DFT results

amorphous InGaZnO4, Zn atom (bonded to 4 O; 3.29 Å from the defect) at an O vacancy holding one H (charge -1; as H on metal; the missing O was bonded to 1 In, 1 Ga and 1 Zn; nearest metals Ga at 1.8 Å, Zn at 2.1 Å, In at 2.6 Å, Zn at 2.7 Å and Zn at 3.3 Å); r2SCAN (remark: not checked against measurements; a learned potential made the glass; it may ionize in a larger cell; metals trap two of the electrons, and in HSE06 such forms are almost never as stable as charge +1; includes a lasting rearrangement of the glass; without the cell's charged background, about 0.2 eV higher per unit of positive charge; with the core hole its sign may differ); initial-state Zn 1s binding-energy shift (relative to its element's mean in the defect-free film): -0.05 eV; initial-state Zn 1s binding-energy shift (relative to the same atom without the defect): 0.43 eV